Formula  Symmetry  Theory  d_NN(Ag–Ag) [Å]  Sr–Ag nearest-neighbor distance [Å]  Ba–Ag nearest-neighbor distance [Å]  Ba–Sr nearest-neighbor distance [Å]
Ag2Sr4Ba3  No. 12  r2SCAN meta-GGA  2.87  3.27  3.77  4.26